Computed values

Crystal & Space group & System & Functional & Remark & Surface energy per unit area [J m-2] \\
\hline
(11-20) BaScSi3 surface & P6/mmm, no. 191 & - & r²SCAN+rVV10 & - & 0.78 \\
(001) ordered Zr0.2Ti0.8N surface & I4/m, no. 87 & - & DFT-r2SCAN & - & 1.43 \\
(101) TiWBC surface & Cmcm, no. 63 & - & DFT-r2SCAN & - & 2.38 \\
(011) Pb11In6SnTe12I6 surface & P2, no. 3 & - & r²SCAN+rVV10 & - & 0.33 \\
(001) Ca2ZnO3 surface & Cmc21, no. 36 & - & DFT-r2SCAN & may be polar & 0.77 \\
Cs4Cu2Mg2Ga2Se5S3 & C2 & (110) surface & DFT-r2SCAN & may be polar & 0.35 \\
(010) beta-NaFeO2-type cadmium germanium nitride surface & - & - & DFT-r2SCAN & - & 1.62 \\
Ca4Cu2Te3 & P-3m1 & (11-28) surface & DFT-PBEsol & - & 0.63 \\
(001) Cs2AgYBr4Cl2 surface & I4/mmm, no. 139 & - & r²SCAN+rVV10 & - & 0.30 \\
(10-11) Mg2Al2Si6C7O3 surface & P-3m1, no. 164 & - & r²SCAN+rVV10 & - & 3.16 \\
(001) ordered W0.5Mo0.5Te0.5Se1.5 surface & Pm, no. 6 & - & DFT-r2SCAN & - & 0.04 \\
(310) Al7As5Se3 surface & Pmc21, no. 26 & - & r²SCAN+rVV10 & perhaps lowered by a distortion & 0.78 \\
(130) MnNi3Al4 surface & Cmmm, no. 65 & - & DFT-r2SCAN & - & 1.75 \\
(001) Sc2Nb2N5H surface & C2, no. 5 & - & DFT-r2SCAN & - & 1.41 \\
(111) Cs8K4La4H3F21 surface & P-1, no. 2 & - & DFT-r2SCAN & - & 0.25 \\
(01-12) Ti4Fe3Co surface & R-3m, no. 166 & - & DFT-r2SCAN & - & 2.52 \\
(110) ZnBeTe2 surface & Pna21, no. 33 & - & DFT-r2SCAN & - & 0.33 \\
(001) sodium lanthanum titanate surface & Pmn21, no. 31 & - & DFT-r2SCAN & may be polar & 1.20 \\
(10-1) KAgGa2O4 surface & Pc, no. 7 & - & DFT-r2SCAN & - & 0.94 \\
Sr10GaGe5 & I422 & (103) surface & DFT-r2SCAN & - & 0.66 \\
(112) AgCuZnSnTe4 surface & I-4, no. 82 & - & r²SCAN+rVV10 & - & 0.47 \\
(10-12) Mg2Sn3O8 surface & P63mc, no. 186 & - & DFT-r2SCAN & may be polar & 1.35 \\
(10-2) C12As4N12BrF31 surface & P1, no. 1 & - & r²SCAN+rVV10 & - & 0.12 \\
Ba2LaCu2Si2 & R-3m & (0001) surface & r²SCAN+rVV10 & - & 0.38 \\
(100) Ni23Ge6Se4 surface & Cm, no. 8 & - & r²SCAN+rVV10 & - & 0.50 \\
(113) Ni6RuZn surface & P4/mmm, no. 123 & - & DFT-r2SCAN & - & 2.24 \\
TiFe & Pm-3m & (210) surface, no spin & DFT-r2SCAN & - & 3.22 \\
Sr8Ti7SiO24 & Pm-3m & (100) surface & DFT-r2SCAN & - & 1.22 \\
Hf3Co2CuInSb2 & Imm2 & (112) surface, no spin & DFT-r2SCAN & may be polar & 1.99 \\
(100) GaOF surface & Pnma, no. 62 & - & r²SCAN+rVV10 & - & 0.71 \\
(20-23) NbRe2N2 surface & P63/mmc, no. 194 & - & DFT-r2SCAN & - & 2.69 \\
(001) TaGeSi surface & P4/nmm, no. 129 & - & DFT-r2SCAN & - & 1.17 \\